At the SCAN level, YHfB4 (P6/mmm) (2 + 2 superlattice) shows an energy of formation of -0.8 eV/atom. According to r2SCAN+rVV10, Mn₂IrIn (F-43m, cubic) (remark: not the ground state) has an energy of formation of -0.3 eV/atom.